Computed values

## gaseous P(OH)(OiPr)2, name: hydroxydiisopropoxyphosphine
ωB97M-V//ωB97X-D3(BJ) results
O 2p share of the orbital emptied by vertical ionization: 42 %
P 3p share of the orbital emptied by vertical ionization: 28 %
P 3s share of the orbital emptied by vertical ionization: 19 %
H 1s share of the orbital emptied by vertical ionization: 5 %
root-mean-square radius of the orbital emptied by vertical ionization: 1.7 Å